Computed values

Crystal & Symmetry & Case & Method & Result \\
\hline
MgVS2 & R-3m & temperature: 300, grain: 20 & Boltzmann equation in r2SCAN+rVV10 & mean fractional phonon linewidth at T = 300 K from r²SCAN Boltzmann transport calculations 1.11 %; wave-like tunneling fraction of the lattice thermal conductivity at 300 K from the Boltzmann transport equation with r2SCAN 1.67 % \\
cinnabar-type mercury selenide & P3221 & temperature: 600, bands: hse06, carriers: electrons, doping: 19 & r2SCAN's bands fitted to HSE06's (with spin-orbit coupling) & SOC-included HSE06 gap of the input bands 1.40 eV \\
orthorhombic potassium silver indium phosphide (K2AgInP2) & Ibam & - & r2SCAN+rVV10 & magnetization M 0.0 Bohr magnetons per atom \\
rhombohedral intermetallic K2Mg2Zn15 & R-3m & - & r2SCAN meta-GGA & magnetization M 0.0 Bohr magnetons per atom \\
Cu3Hg & P63/mmc & - & r2SCAN meta-GGA & magnetization M 0.0 Bohr magnetons per atom \\
monoclinic cesium indium sulfide (CsIn3S5) & P21/c & - & an independent-particle absorption spectrum (r2SCAN+rVV10, shifted to HSE06's gap) & absorption onset (α = 1 μm⁻¹) 3.13 eV; independent-particle birefringence Δn in the long-wavelength limit 0.083; spread in the absorption edge across light polarizations 0.19 eV; static refractive index in the independent-particle approximation 2.15; high-frequency dielectric constant ε_∞ in the independent-particle approximation 4.60; calculated offset of the absorption edge above E_g 0.09 eV \\
orthorhombic lead zirconium sulfide (PbZrS3) & Pnma & - & r2SCAN+rVV10 & K_0 82 GPa \\
BaThIr4Ge4 & P4/mmm & - & r2SCAN meta-GGA & magnetization M 0.0 Bohr magnetons per atom \\